Simulation summary

The reaction N-H* + MoO2Cl2 → N-MoO2Cl* + HCl at a full inhibitor layer of aniline (bound by aniline + NH2* → C6H6N* + NH3; 3.8 per nm²), less one molecule per cell, on aminated monoclinic HfO2(001), with 3.8 bridging NH2 and 3.8 bridging OH per nm² (1.06 nm² cell, gas at 10 Pa) was studied in transition-state theory on r2SCAN+rVV10 (remark: not checked against measurements; an unconfirmed saddle; the slab has a lower form; with estimated vibrations), where its log10 of the net turnover frequency in s⁻¹ at 250 °C, neglecting competing reactions equals 4.0, its log10 of the net turnover frequency in s⁻¹ at 400 °C, neglecting competing reactions equals 3.6 and its log10 of the net turnover frequency in s⁻¹ at 550 °C, neglecting competing reactions equals 2.8.
The reaction Ru(chd)(cymene·H)* + H2 → RuH(chd)* + cymene·H2 (with further changes of bonds) on amorphous WO3 with 4.1 OH per nm² (a model of tungsten's native oxide), carrying the product of O-H* + Ru(cymene)(chd) → O-Ru(chd)(cymene·H)* (lateral cell area 1.46 nm², under 10 Pa of gas) was studied in transition-state theory on rev-vdW-DF2//r2SCAN+rVV10 (remark: not checked against measurements; a lower path may exist; one patch of a glass that a learned potential made; other bonds change too), where its log10 of the net turnover frequency in s⁻¹ at 150 °C, neglecting competing reactions equals -8.3, its log10 of the net turnover frequency in s⁻¹ at 250 °C, neglecting competing reactions equals -5.9, its log10 of the net turnover frequency in s⁻¹ at 350 °C, neglecting competing reactions equals -4.3 and its log10 of the net turnover frequency in s⁻¹ at 450 °C, neglecting competing reactions equals -3.1.
Within transition-state theory on rev-vdW-DF2//r2SCAN+rVV10, the reaction O-[C3H9Si]* + ZnEt2 → O-ZnEt* + [C3H9Si]Et (ZnEt2 = diethylzinc) at a full inhibitor layer of (dimethylamino)trimethylsilane (bound by SiMe3(NMe2) + H* → SiC3H9* + C2H7N; 2.7 per nm²), less one molecule per cell, on a-Al2O3 (7.2 OH/nm²) (lateral cell area 1.11 nm², under 10 Pa of gas) (remark: not checked against measurements; one patch of a glass that a learned potential made; the slab has a lower form; with estimated vibrations) is found to have a log10 of the net turnover frequency in s⁻¹ at 150 °C, neglecting competing reactions of -18.2, a log10 of the net turnover frequency in s⁻¹ at 250 °C, neglecting competing reactions of -15.0 and a log10 of the net turnover frequency in s⁻¹ at 350 °C, neglecting competing reactions of -12.8.
Within transition-state theory on rev-vdW-DF2//r2SCAN+rVV10, the reaction Mo(cht)(CO)3 → Mo(cht)(CO)2* + CO* (Mo(cht)(CO)3 = tricarbonyl(cycloheptatriene)molybdenum) at a full inhibitor layer of aniline (bound by aniline → C6H6N* + ½ H2; 4.5 per nm²) on bare TiN(100) slab (lateral cell area 1.78 nm², under 10 Pa of gas) (remark: not checked against measurements; from a constrained structure, not a true saddle; the final products' energy is unknown; the inhibitors move aside, over an unknown barrier; with estimated vibrations) is found to have a log10 of the net turnover frequency in s⁻¹ at 150 °C, neglecting competing reactions of -58.4, a log10 of the net turnover frequency in s⁻¹ at 250 °C, neglecting competing reactions of -47.9 and a log10 of the net turnover frequency in s⁻¹ at 350 °C, neglecting competing reactions of -40.7.
Within transition-state theory on ωB97M-V//r2SCAN+rVV10, the reaction O-H* + HfCp(NMe2)3 → O-Hf(NMe2)3* + CpH (HfCp(NMe2)3 = (cyclopentadienyl)tris(dimethylamido)hafnium) on hydroxylated hexagonal La2O3(0001) (10.0 OH/nm²) (lateral cell area 1.20 nm², under 10 Pa of gas) (remark: r2SCAN+rVV10 missed its lab check on sticking probabilities; a lower path may exist; includes a rearrangement of the surface; other bonds change too; the slab has a lower form; the surface has many forms, and lower ones may exist; with estimated vibrations) is found to have a log10 of the net turnover frequency in s⁻¹ at 150 °C, neglecting competing reactions of 2.4, a log10 of the net turnover frequency in s⁻¹ at 250 °C, neglecting competing reactions of 0.9, a log10 of the net turnover frequency in s⁻¹ at 350 °C, neglecting competing reactions of -0.2 and a log10 of the net turnover frequency in s⁻¹ at 450 °C, neglecting competing reactions of -0.9.
The reaction O-H* + Ru(EtCp)2 → O-Ru(EtCp)* + EtCpH (Ru(EtCp)2 = bis(ethylcyclopentadienyl)ruthenium) at a full inhibitor layer of phenylphosphonic acid (bound by PhPO3H2 + OH* → PC6H6O3* + H2O; 3.4 per nm²), less one molecule per cell, on a-SiO2 (4.1 OH/nm²) (lateral cell area 1.45 nm², under 10 Pa of gas) was studied in transition-state theory on optB88-vdW//r2SCAN+rVV10 (remark: not checked against measurements; from a constrained structure, not a true saddle; one patch of a glass that a learned potential made; the separated products may be too high; the slab has a lower form; with estimated vibrations), where its log10 of the net turnover frequency in s⁻¹ at 150 °C, neglecting competing reactions equals -18.9, its log10 of the net turnover frequency in s⁻¹ at 250 °C, neglecting competing reactions equals -15.5 and its log10 of the net turnover frequency in s⁻¹ at 350 °C, neglecting competing reactions equals -13.5.
The reaction Ru(EtCp)2 → C14H17Ru* + H* (by C-H scission; Ru(EtCp)2 = bis(ethylcyclopentadienyl)ruthenium) at a full inhibitor layer of (3-aminopropyl)triethoxysilane (bound by APTES → SiC9H22NO3* + ½ H2; 1.3 per nm²) on bare Ru(0001) (1.57 nm² cell, gas at 10 Pa) was studied in transition-state theory on optB88-vdW//r2SCAN+rVV10 (remark: not checked against measurements; assumes that the H is carried off; the inhibitors move aside, over an unknown barrier; with estimated vibrations), where its log10 of the net turnover frequency in s⁻¹ at 150 °C, neglecting competing reactions equals 3.5, its log10 of the net turnover frequency in s⁻¹ at 250 °C, neglecting competing reactions equals 2.6 and its log10 of the net turnover frequency in s⁻¹ at 350 °C, neglecting competing reactions equals 2.0.
The reaction O-H* + Ru(EtCp)2 → O-Ru(EtCp)* + EtCpH (Ru(EtCp)2 = bis(ethylcyclopentadienyl)ruthenium) at a full inhibitor layer of (dimethylamino)trimethylsilane (bound by SiMe3(NMe2) + H* → SiC3H9* + C2H7N; 2.8 per nm²) on OH-terminated wz-CoO(0001), 5.7 bridge-bonded OH per nm², a model for cobalt's native oxide (lateral cell area 1.40 nm², under 10 Pa of gas) was studied in transition-state theory on optB88-vdW//r2SCAN+rVV10 (remark: not checked against measurements; from a constrained structure, not a true saddle; the final products' energy is unknown; this method nearly closes the oxide's gap; with estimated vibrations), where its log10 of the net turnover frequency in s⁻¹ at 150 °C, neglecting competing reactions equals -56.9, its log10 of the net turnover frequency in s⁻¹ at 250 °C, neglecting competing reactions equals -46.2 and its log10 of the net turnover frequency in s⁻¹ at 350 °C, neglecting competing reactions equals -39.0.
Within transition-state theory on rev-vdW-DF2//r2SCAN+rVV10, the reaction Ru(tmm)(CO)3 → Ru(CO)3* + tmm* (Ru(tmm)(CO)3 = tricarbonyl(trimethylenemethane)ruthenium) at a full inhibitor layer of butyltrihydroxysilane (bound by Si(nBu)(OH)3 → SiC4H11O3* + ½ H2; 5.4 per nm²), less one molecule per cell, on bare Cu(111) (1.48 nm² cell, gas at 10 Pa) (remark: not checked against measurements; a lower path may exist; a surface atom is drawn up, over an unknown barrier; from a constrained structure, not a true saddle; its electronic state is in doubt; the final products' energy is unknown; the inhibitors move aside, over an unknown barrier; the reference layer relaxed to a lower form; with estimated vibrations) is found to have a log10 of the net turnover frequency in s⁻¹ at 150 °C, neglecting competing reactions of -45.7, a log10 of the net turnover frequency in s⁻¹ at 250 °C, neglecting competing reactions of -37.0 and a log10 of the net turnover frequency in s⁻¹ at 350 °C, neglecting competing reactions of -31.1.
The reaction Si2Cl6 → Si2Cl5* + Cl* at a full inhibitor layer of (dimethylamino)trimethylsilane (bound by SiMe3(NMe2) → SiC5H14N* + ½ H2; 2.0 per nm²) on W(110) (clean surface) (lateral cell area 1.48 nm², under 10 Pa of gas) was studied in transition-state theory on optB88-vdW//r2SCAN+rVV10 (remark: not checked against measurements; from a constrained structure, not a true saddle; other bonds change too; the inhibitors move aside, over an unknown barrier; the rate leaves out the wait in a deeper state, so may be far too fast; the top is only an upper limit; the top may be a constrained point on the way into the layer; the top may be too high; with estimated vibrations), where its log10 of the net turnover frequency in s⁻¹ at 550 °C, neglecting competing reactions equals -5.5.
The reaction Mo(NMe2)3* + H2 → MoH(NMe2)2* + HNMe2 on disordered RuO2 layer on Ru(0001), with 3.8 OH per nm² (a model of ruthenium's native oxide), carrying the product of O-H* + Mo(NMe2)4 → O-Mo(NMe2)3* + HNMe2 (lateral cell area 1.57 nm², under 10 Pa of gas) was studied in transition-state theory on optB88-vdW//r2SCAN+rVV10 (remark: not checked against measurements; its electronic state is in doubt; one patch of a glass that a learned potential made; the precursor's own reaction is doubtful), where its log10 of the net turnover frequency in s⁻¹ at 150 °C, neglecting competing reactions equals -20.9, its log10 of the net turnover frequency in s⁻¹ at 250 °C, neglecting competing reactions equals -16.4, its log10 of the net turnover frequency in s⁻¹ at 350 °C, neglecting competing reactions equals -13.3 and its log10 of the net turnover frequency in s⁻¹ at 450 °C, neglecting competing reactions equals -11.1.
Within transition-state theory on rev-vdW-DF2//r2SCAN+rVV10, the reaction Ge-H* + Ru(EtCp)2 → Ge-Ru(EtCp)* + EtCpH (Ru(EtCp)2 = bis(ethylcyclopentadienyl)ruthenium) on Si0.5Ge0.5(100)-(2×1) slab with one H adsorbed on each atom of the surface dimers (lateral cell area 1.22 nm², under 10 Pa of gas) (remark: this method missed its lab check on sticking probabilities; one random arrangement of the alloy) is found to have a log10 of the net turnover frequency in s⁻¹ at 150 °C, neglecting competing reactions of -15.7, a log10 of the net turnover frequency in s⁻¹ at 250 °C, neglecting competing reactions of -12.3, a log10 of the net turnover frequency in s⁻¹ at 350 °C, neglecting competing reactions of -10.3 and a log10 of the net turnover frequency in s⁻¹ at 450 °C, neglecting competing reactions of -8.9.